[rev-vdW-DF2] Ru(CH₃)Cl(CO)₃* on Ru(0001): shortest bond from adsorbate Ru to surface Ru = 2.63 Å, shortest bond from adsorbate C to surface Ru = 2.06 Å, shortest bond from adsorbate Cl to surface Ru = 2.41 Å, longest Ru-C bond length within the adsorbate = 2.14 Å, Ru-O bond length within the adsorbate = 2.26 Å, longest C-O bond length within the adsorbate = 1.24 Å